{"compound": "Tl6YLu", "space_group": "P4/mmm, no. 123", "method": "PET-OMAD-S (machine-learned potential)", "shear modulus (Hill average) [GPa]": 15.67, "Young's modulus (Hill average) [GPa]": 42.63, "elastic constant C11 [GPa]": 63.72, "elastic constant C12 [GPa]": 45.96, "elastic constant C13 [GPa]": 43.70, "elastic constant C33 [GPa]": 63.48}
{"compound": "NaO2Cl", "space_group": "C2/c, no. 15", "method": "PBEsol", "shear modulus (Hill average) [GPa]": 11.57, "Young's modulus (Hill average) [GPa]": 29.86, "Poisson's ratio (Hill average)": 0.291, "longitudinal speed of sound in a polycrystal [km/s]": 3.949, "transverse speed of sound in a polycrystal [km/s]": 2.144}
{"compound": "In3BiTe4", "space_group": "I4/mmm", "method": "PET-MAD-S 1.6 (machine-learned potential)", "shear modulus (Hill average) [GPa]": 15.19, "Young's modulus (Hill average) [GPa]": 40.25, "elastic constant C11 [GPa]": 81.32, "elastic constant C12 [GPa]": 23.33, "elastic constant C13 [GPa]": 15.95, "elastic constant C33 [GPa]": 73.16}
{"compound": "NiNa2H4", "space_group": "I4/mmm, no. 139", "method": "r²SCAN", "remark": "doubtful", "shear modulus (Hill average) [GPa]": 30.70, "Young's modulus (Hill average) [GPa]": 74.61, "elastic constant C11 [GPa]": 107.2, "elastic constant C12 [GPa]": 22.58, "Poisson's ratio (Hill average)": 0.215, "longitudinal speed of sound in a polycrystal [km/s]": 5.613}
{"compound": "A15 SnV3", "method": "PET-OMat-S (machine-learned potential)", "shear modulus (Hill average) [GPa]": 19.66, "Young's modulus (Hill average) [GPa]": 56.46, "elastic constant C11 [GPa]": 181.4, "elastic constant C12 [GPa]": 129.3, "elastic constant C44 [GPa]": 16.27, "Poisson's ratio (Hill average)": 0.436}
{"compound": "Ti5ScN6", "space_group": "C2/m, no. 12", "method": "PET-MAD-S 1.6 (machine-learned potential)", "shear modulus (Hill average) [GPa]": 157.8, "Young's modulus (Hill average) [GPa]": 388.3, "Poisson's ratio (Hill average)": 0.230, "longitudinal speed of sound in a polycrystal [km/s]": 9.312, "transverse speed of sound in a polycrystal [km/s]": 5.513, "elastic Debye temperature [K]": 849.1}
{"compound": "PtSrGe2", "space_group": "R-3m, no. 166", "method": "MACE-MPA-0 (machine-learned potential)", "shear modulus (Hill average) [GPa]": 23.75, "Young's modulus (Hill average) [GPa]": 63.80, "elastic constant C11 [GPa]": 142.7, "elastic constant C12 [GPa]": 76.80, "elastic constant C13 [GPa]": 33.01, "elastic constant C33 [GPa]": 82.04}
{"compound": "MoFe7", "space_group": "P-6m2", "method": "PET-OMat-S (machine-learned potential)", "shear modulus (Hill average) [GPa]": 93.26, "Young's modulus (Hill average) [GPa]": 227.8, "elastic constant C11 [GPa]": 292.5, "elastic constant C12 [GPa]": 119.6, "elastic constant C13 [GPa]": 38.25, "elastic constant C33 [GPa]": 263.2}
{"compound": "CuMn4Hf5", "space_group": "P4/mmm, no. 123", "method": "PBEsol", "shear modulus (Hill average) [GPa]": 53.99, "Young's modulus (Hill average) [GPa]": 145.7, "elastic constant C11 [GPa]": 280.6, "elastic constant C12 [GPa]": 98.68, "elastic constant C13 [GPa]": 116.0, "elastic constant C33 [GPa]": 231.5}
{"compound": "B7As3Bi4", "space_group": "R3m, no. 160", "method": "PET-OMAD-S (machine-learned potential)", "shear modulus (Hill average) [GPa]": 64.64, "Young's modulus (Hill average) [GPa]": 158.8, "elastic constant C11 [GPa]": 190.8, "elastic constant C12 [GPa]": 54.73, "elastic constant C13 [GPa]": 40.53, "elastic constant C33 [GPa]": 223.5}
{"compound": "Zn5MgSiO8", "space_group": "Immm, no. 71", "method": "SevenNet-0 (machine-learned potential)", "shear modulus (Hill average) [GPa]": 51.11, "Young's modulus (Hill average) [GPa]": 137.0, "Poisson's ratio (Hill average)": 0.341, "longitudinal speed of sound in a polycrystal [km/s]": 6.243, "transverse speed of sound in a polycrystal [km/s]": 3.070, "elastic Debye temperature [K]": 470.9}
{"compound": "InScSe2", "space_group": "R3m, no. 160", "method": "PET-OMAD-S (machine-learned potential)", "shear modulus (Hill average) [GPa]": 22.76, "Young's modulus (Hill average) [GPa]": 58.03, "elastic constant C11 [GPa]": 68.57, "elastic constant C12 [GPa]": 25.59, "elastic constant C13 [GPa]": 27.69, "elastic constant C33 [GPa]": 91.01}
{"compound": "HfSc2O", "space_group": "P63/mmc, no. 194", "method": "MACE-MPA-0 (machine-learned potential)", "shear modulus (Hill average) [GPa]": 67.83, "Young's modulus (Hill average) [GPa]": 171.0, "elastic constant C11 [GPa]": 245.2, "elastic constant C12 [GPa]": 89.84, "elastic constant C13 [GPa]": 60.52, "elastic constant C33 [GPa]": 179.1}
{"compound": "LaTeO", "space_group": "Cmce, no. 64", "method": "MACE-MPA-0 (machine-learned potential)", "shear modulus (Hill average) [GPa]": 22.47, "Young's modulus (Hill average) [GPa]": 60.21, "Poisson's ratio (Hill average)": 0.340, "longitudinal speed of sound in a polycrystal [km/s]": 3.716, "transverse speed of sound in a polycrystal [km/s]": 1.831, "elastic Debye temperature [K]": 214.2}
{"compound": "MgAlGaHfO6", "space_group": "R3", "method": "r²SCAN", "shear modulus (Hill average) [GPa]": 98.95, "Young's modulus (Hill average) [GPa]": 254.6, "elastic constant C11 [GPa]": 376.8, "elastic constant C12 [GPa]": 167.1, "elastic constant C13 [GPa]": 109.1}
{"compound": "AuAgBaSiTe3Se", "space_group": "P1, no. 1", "method": "PET-OMat-S (machine-learned potential)", "shear modulus (Hill average) [GPa]": 9.55, "Young's modulus (Hill average) [GPa]": 25.20, "Poisson's ratio (Hill average)": 0.319, "longitudinal speed of sound in a polycrystal [km/s]": 2.451, "transverse speed of sound in a polycrystal [km/s]": 1.263, "elastic Debye temperature [K]": 132.2}
{"compound": "NiAg2Sn4", "space_group": "C2/m", "method": "PET-OMat-S (machine-learned potential)", "shear modulus (Hill average) [GPa]": 25.13, "Young's modulus (Hill average) [GPa]": 66.88, "Poisson's ratio (Hill average)": 0.330, "longitudinal speed of sound in a polycrystal [km/s]": 3.504, "transverse speed of sound in a polycrystal [km/s]": 1.763, "elastic Debye temperature [K]": 210.1}
{"compound": "Mn4HgO5", "space_group": "I4/m", "method": "SevenNet-0 (machine-learned potential)", "shear modulus (Hill average) [GPa]": 40.95, "Young's modulus (Hill average) [GPa]": 110.8, "elastic constant C11 [GPa]": 149.6, "elastic constant C12 [GPa]": 83.84, "elastic constant C13 [GPa]": 126.3, "elastic constant C33 [GPa]": 239.2}
{"compound": "GaB4P5", "space_group": "R3m", "method": "PET-OMat-S (machine-learned potential)", "shear modulus (Hill average) [GPa]": 103.0, "Young's modulus (Hill average) [GPa]": 243.1, "elastic constant C11 [GPa]": 256.0, "elastic constant C12 [GPa]": 39.16, "elastic constant C13 [GPa]": 60.37, "elastic constant C33 [GPa]": 315.5}
{"compound": "Bi2CuK4Rb", "space_group": "R-3m, no. 166", "method": "PET-MAD-S 1.6 (machine-learned potential)", "shear modulus (Hill average) [GPa]": 5.29, "Young's modulus (Hill average) [GPa]": 14.35, "elastic constant C11 [GPa]": 30.97, "elastic constant C12 [GPa]": 10.74, "elastic constant C13 [GPa]": 5.36, "elastic constant C33 [GPa]": 44.91}
{"compound": "Ca2TaZrO6", "space_group": "R3", "method": "MACE-MPA-0 (machine-learned potential)", "shear modulus (Hill average) [GPa]": 52.75, "Young's modulus (Hill average) [GPa]": 140.1, "elastic constant C11 [GPa]": 238.9, "elastic constant C12 [GPa]": 126.2, "elastic constant C13 [GPa]": 105.6, "elastic constant C33 [GPa]": 138.3}
{"compound": "Pd3Co7Fe2", "space_group": "Cm, no. 8", "method": "SevenNet-0 (machine-learned potential)", "remark": "doubtful: it relaxed to a cell whose proportions differ from the given one's by over 8%", "shear modulus (Hill average) [GPa]": 51.09, "Young's modulus (Hill average) [GPa]": 138.1, "Poisson's ratio (Hill average)": 0.351, "longitudinal speed of sound in a polycrystal [km/s]": 4.855, "transverse speed of sound in a polycrystal [km/s]": 2.324, "elastic Debye temperature [K]": 336.7}
{"compound": "GaAu2Sb2", "space_group": "Cmc21, no. 36", "method": "SevenNet-l3i5 (machine-learned potential)", "shear modulus (Hill average) [GPa]": 7.80, "Young's modulus (Hill average) [GPa]": 22.42, "Poisson's ratio (Hill average)": 0.437, "longitudinal speed of sound in a polycrystal [km/s]": 2.738, "transverse speed of sound in a polycrystal [km/s]": 0.918, "elastic Debye temperature [K]": 105.8}
{"compound": "ordered HgSn0.5Ge0.5P2", "space_group": "I-4, no. 82", "method": "PBEsol", "shear modulus (Hill average) [GPa]": 34.00, "Young's modulus (Hill average) [GPa]": 87.83, "elastic constant C11 [GPa]": 100.8, "elastic constant C12 [GPa]": 54.56, "elastic constant C13 [GPa]": 56.01, "elastic constant C33 [GPa]": 97.78}